Calculated properties

## Mg3Cd3S5Se in P3m1
vdW-DF3-opt2 results
remark: doubtful: it includes the strain energy of another functional's geometry
formation energy per atom: -1.1 eV atom⁻¹

## B2 N1 P1 in No. 115, under 2 GPa
LAK results
atomic volume: 9 Å³ per atom

## A15 Nb$_3$Au, +3% (111) biaxial strain, out-of-plane dimension fixed
DFT-HSE06 results
remark: without LO-TO splitting
highest phonon wavenumber at q = 0 (without LO–TO splitting): 211 1/cm

## Cu1 K1 Te1 in No. 63
DFT-HSE06 results
remark: doubtful: the cell isn't fully relaxed
calculated VBM–CBM gap: 2.7 eV

## ordered Si$_{0.5}$Sn$_{0.5}$ in No. 186, -1.5% (0001) biaxial strain, out-of-plane dimension fixed
DFT-PBEsol results
calculated VBM–CBM gap: 0.4 eV

## As1 B2 Bi3 Ga2 in No. 5
DFT (LDA) results
DOS near E$_F$ (about ±0.4 eV): 0.062 states/eV per atom

## Sc2SeP in R-3m
SCAN results
DOS near E$_F$ (about ±0.2 eV): 0.382 states/eV per atom
mean magnitude of the group velocity on the Fermi surface: 5.659 10⁵ m/s

## Pb2 Se3 Te1 Zn2 in No. 160, in the Cd$_2$Zn$_2$Se$_3$Te lattice
DFT-HSE06 results
calculated direct band gap: 1.448 eV

## Br1 H1 K2 S1 in No. 11
DFT-r2SCAN results
lowest Γ-point phonon frequency excluding acoustic modes (imaginary reported as negative): 45.97 1/cm
one-third of the trace of the high-frequency dielectric tensor: 2.560
long-wavelength index of refraction (isotropic average): 1.600

## Na1 O6 Sc1 Ti2 in No. 146
DFT-PBEsol results
bulk modulus B: 149 GPa

## VNi5 in C2/m, +0.5% uniaxial strain along [001]
PET-OMat-S (machine-learned potential) results
lowest Γ-point phonon frequency excluding acoustic modes (imaginary reported as negative): 172.6 1/cm

## C4 Mo1 Si2 Ta1 in No. 156, under 4 GPa
r²SCAN+SOC results
atomic volume: 12 Å³ per atom